First-principles data

TiIr4Al5(110) (P4/mmm, #123), t_film = 8.3 Å
functional: mBEEF
remark: doubtful: it includes the strain energy of another functional's geometry
surface energy σ: 2.2 J m-2

Y2Sc5N7(100) (C2/m, #12), t_film = 10.2 Å
functional: r2SCAN+SOC
remark: doubtful: it includes the strain energy of another functional's geometry
surface energy σ: 1.5 J m-2

Pd5Sn(110) (C2/m, #12), t_film = 10.8 Å
functional: DFT-PBEsol
surface energy σ: 1.8 J m-2

Sr2Pt2Sn (C2/c), (010) surface, 8.9 Å film
functional: rev-vdW-DF2
remark: doubtful: it includes the strain energy of another functional's geometry
surface energy σ: 1.1 J m-2

CeSi2 (I41/amd), (110) surface, 5.7 Å film
functional: DFT-PBEsol
surface energy σ: 1.2 J m-2

Pd3CuZn(001) (Cmcm, #63), t_film = 4.0 Å
functional: DFT-r2SCAN
surface energy σ: 1.6 J m-2

Ti2Fe (I4/mmm), (110) surface, 8.3 Å film
functional: DFT-r2SCAN
surface energy σ: 2.1 J m-2

Rh2Sb(100) (Pnma, #62), t_film = 11.4 Å
functional: DFT-r2SCAN
surface energy σ: 1.3 J m-2

RuPt(110) (P4/nmm, #129), t_film = 3.8 Å
functional: DFT-PBEsol
surface energy σ: 2.8 J m-2

FeCo3Ni8(10-10) (P-31m, #162), t_film = 3.7 Å
functional: HSEsol
remark: doubtful: it includes the strain energy of another functional's geometry
surface energy σ: 2.1 J m-2

BaNi2Ge(11-20) (R-3m, #166), t_film = 8.2 Å
functional: DFT-PBEsol
surface energy σ: 1.1 J m-2

Zr2N(101) (I4_1/amd, #141), t_film = 8.1 Å
functional: vdW-DF
remark: doubtful: it includes the strain energy of another functional's geometry
surface energy σ: 2.1 J m-2